When the neutral Y vacancy in Cd2YSbO6 in R3 (40-site supercell) is calculated with DFT (r2SCAN), the mean outward shift of the defect site's first shell of neighbours is 0.105 Å and the largest shift of a host atom is 0.656 Å. We ran DFT (r2SCAN) on a neutral Sb-on-Pd antisite (site 3 of 3) in Pd3Ca2Sb4 in I4/mmm (36-site supercell) and found that its mean outward shift of the defect site's first shell of neighbours is 0.288 Å and its largest shift of a host atom is 0.457 Å. We ran DFT (r2SCAN) on a neutral Si-on-Ni antisite (4-fold site) in Ni2LaSi2 in P4/nmm (30-site supercell) and found that its mean outward shift of the defect site's first shell of neighbours is 0.105 Å and its largest shift of a host atom is 0.109 Å. When the neutral Hf vacancy in Au2ZrHfGe4 in P4mm (32-site supercell) is calculated with DFT (r2SCAN), the mean outward shift of the defect site's first shell of neighbours is -0.058 Å and the largest shift of a host atom is 0.082 Å. We ran DFT (r2SCAN) on the neutral La vacancy in La4Ca2As3N2 in I4/mmm (33-site supercell) and found that its mean outward shift of the defect site's first shell of neighbours is 0.215 Å and its largest shift of a host atom is 0.678 Å. When the neutral Cu vacancy in NiCuYBaO5 in P4mm (36-site supercell) is calculated with DFT (r2SCAN), the mean outward shift of the defect site's first shell of neighbours is 0.133 Å and the largest shift of a host atom is 0.221 Å. We ran DFT (r2SCAN) on a neutral Mg-on-Al antisite in Mg3Y3Pt2Al in P31m (54-atom cell) and found that its mean outward shift of the defect site's first shell of neighbours is 0.066 Å and its largest shift of a host atom is 0.089 Å. When the neutral Pt vacancy in Pt2La3Si4 in C2/m (27-site supercell) is calculated with DFT (r2SCAN), the mean outward shift of the defect site's first shell of neighbours is 0.067 Å and the largest shift of a host atom is 0.080 Å. We ran DFT (r2SCAN) on a neutral Ga-on-In antisite (site 1 of 4) in Ga2In2P3As in P1 (32-site supercell) and found that its mean outward shift of the defect site's first shell of neighbours is -0.127 Å and its largest shift of a host atom is 0.144 Å. We ran DFT (r2SCAN) on the neutral Te vacancy (next to 1 Bi, 3 In and 2 Sb) in BiIn2SbTe4 in P2/m (32-site supercell) and found that its mean outward shift of the defect site's first shell of neighbours is -0.574 Å and its largest shift of a host atom is 3.220 Å. We ran DFT (r2SCAN) on the neutral Sb vacancy (site 1 of 2) in B2PSb in R3m (32-site supercell) and found that its mean outward shift of the defect site's first shell of neighbours is 0.234 Å and its largest shift of a host atom is 0.256 Å. When a neutral Ir-on-Cu antisite in IrCo3Ag3Cu in P-4m2 (32-atom cell) is calculated with DFT (PBEsol), the mean outward shift of the defect site's first shell of neighbours is 0.004 Å and the largest shift of a host atom is 0.082 Å.